Task: estimate the r²SCAN with a full core hole result for an O atom (neighbours Zn at 1.87 Å (which has 4 O), In at 2.06 Å (5 O), In at 2.13 Å (6 O)) in a-InGaZnO₄ (low density, 5.53 g/cc) (sample 2, generated by quenching, no defect introduced, smeared by 1 eV, energy axis anchored to the peak position measured for ZnO) (remark: not checked against measurements; a learned potential made the glass).
Answer: oxygen K-edge photoabsorption cross section at peak 1 of 2 0.96 Mb and oxygen K-edge photoabsorption cross section at peak 2 of 2 0.74 Mb